First-principles data

compound  symmetry  case  method  remark  result
intermetallic Sc2CuGa3  No. 156  fixed Sc2AuGa3 cell  r2SCAN meta-GGA  -  resistivity times mean free path, ρλ (along c) 92.18 10⁻¹⁶ Ω m²
Ti2S  P63/mmc  on the lattice of Zr2S  r2SCAN meta-GGA  -  resistivity times mean free path, ρλ (along c) 24.91 10⁻¹⁶ Ω m²
intermetallic MgCo2Al3  No. 123  -  r2SCAN meta-GGA  -  resistivity times mean free path, ρλ (along c) 9.906 10⁻¹⁶ Ω m²
B1 HfN  -  +1.6% [111] uniaxial strain, lateral dimensions fixed  r2SCAN meta-GGA  -  resistivity times mean free path, ρλ (along c) 6.469 10⁻¹⁶ Ω m²; energy relative to the unstrained cell 4.013 meV/atom; uniaxial stress, positive in tension 6.822 GPa
Ru3Ge2  P-3m1  -  DFT (PBEsol)  -  resistivity times mean free path, ρλ (along c) 7.245 10⁻¹⁶ Ω m²
LaScRu  P4/nmm  -  r2SCAN meta-GGA  -  resistivity times mean free path, ρλ (along c) 26.53 10⁻¹⁶ Ω m²
intermetallic RbAu5  No. 191  -  r2SCAN meta-GGA  -  resistivity times mean free path, ρλ (along c) 14.41 10⁻¹⁶ Ω m²
TiWAu  P-3m1  -  r2SCAN meta-GGA  -  resistivity times mean free path, ρλ (along c) 9.551 10⁻¹⁶ Ω m²
YRuZnSi2  I-4m2  -  r2SCAN meta-GGA  -  resistivity times mean free path, ρλ (along c) 12.01 10⁻¹⁶ Ω m²
Sr3InO (strontium indium oxide)  No. 221  under biaxial strain of +2% in the (001) plane  DFT (PBEsol)  -  resistivity times mean free path, ρλ (along c) 16.85 10⁻¹⁶ Ω m²; energy relative to the unstrained cell 1.613 meV/atom; mean in-plane stress, positive in tension 0.606 GPa
Mo2Si (molybdenum silicide)  No. 129  -  DFT (PBEsol)  -  resistivity times mean free path, ρλ (along c) 23.34 10⁻¹⁶ Ω m²
ZrHfN2 (zirconium hafnium nitride)  No. 166  fixed YHfN2 cell  r2SCAN meta-GGA  -  resistivity times mean free path, ρλ (along c) 11.13 10⁻¹⁶ Ω m²
intermetallic AgInSn  No. 186  -  r2SCAN meta-GGA  -  resistivity times mean free path, ρλ (along c) 9.992 10⁻¹⁶ Ω m²
CaNbB4  P6/mmm  -  r2SCAN meta-GGA  -  resistivity times mean free path, ρλ (along c) 19.22 10⁻¹⁶ Ω m²
SrCu2GeSi  No. 107  fixed SrAg2GeSi cell  DFT (PBEsol)  -  resistivity times mean free path, ρλ (along c) 10.96 10⁻¹⁶ Ω m²
intermetallic Mo4VRu  No. 123  fixed Nb4VRu cell  r2SCAN meta-GGA  -  resistivity times mean free path, ρλ (along c) 17.32 10⁻¹⁶ Ω m²
intermetallic BaZnGa3  No. 119  -  r2SCAN meta-GGA  -  resistivity times mean free path, ρλ (along c) 20.98 10⁻¹⁶ Ω m²
AuPd  I41/amd  -  r2SCAN meta-GGA  -  resistivity times mean free path, ρλ (along c) 17.17 10⁻¹⁶ Ω m²
intermetallic SrAg2Sn2  No. 139  -  r2SCAN meta-GGA  -  resistivity times mean free path, ρλ (along c) 12.06 10⁻¹⁶ Ω m²
Sc3C2 (scandium carbide)  No. 166  -  DFT (PBEsol)  -  resistivity times mean free path, ρλ (along c) 1392 10⁻¹⁶ Ω m²; energy relative to the P-3m1 structure 8.28 meV/atom
NbSn2  I4/mcm  -  DFT (PBEsol)  doubtful  resistivity times mean free path, ρλ (along c) 9.939 10⁻¹⁶ Ω m²
intermetallic CuGaAl  No. 129  -  SOGGA  -  resistivity times mean free path, ρλ (along c) 9.789 10⁻¹⁶ Ω m²
intermetallic HfPdZn2  No. 123  -  r2SCAN meta-GGA  -  resistivity times mean free path, ρλ (along c) 20.51 10⁻¹⁶ Ω m²
HfZrGe2As2  No. 99  -  DFT (PBEsol)  -  resistivity times mean free path, ρλ (along c) 49.45 10⁻¹⁶ Ω m²; Poisson's ratio (Hill average) 0.245; longitudinal speed of sound in a polycrystal 5.114 km/s; transverse speed of sound in a polycrystal 2.971 km/s; elastic Debye temperature 373.1 K
Cu2In3  P-3m1  -  r2SCAN meta-GGA  -  resistivity times mean free path, ρλ (along c) 10.07 10⁻¹⁶ Ω m²
ZnLa2N2 (zinc lanthanum nitride)  No. 139  fixed MgLa2N2 cell  DFT (PBEsol)  -  resistivity times mean free path, ρλ (along c) 13.80 10⁻¹⁶ Ω m²
intermetallic Cu2Al  No. 129  -  DFT (PBEsol)  -  resistivity times mean free path, ρλ (along c) 8.240 10⁻¹⁶ Ω m²
IrB (iridium boride)  No. 194  -  r2SCAN meta-GGA  -  resistivity times mean free path, ρλ (along c) 12.83 10⁻¹⁶ Ω m²
intermetallic Mg2LaCu2  No. 139  -  DFT (PBEsol)  -  resistivity times mean free path, ρλ (along c) 10.31 10⁻¹⁶ Ω m²
Ta2W2Ag  I4/mmm  -  r2SCAN meta-GGA  -  resistivity times mean free path, ρλ (along c) 22.59 10⁻¹⁶ Ω m²
LaPd2Ga3  P6/mmm  -  r2SCAN meta-GGA  -  resistivity times mean free path, ρλ (along c) 16.67 10⁻¹⁶ Ω m²
hcp In  -  -  BEEF-vdW  -  resistivity times mean free path, ρλ (along c) 6.278 10⁻¹⁶ Ω m²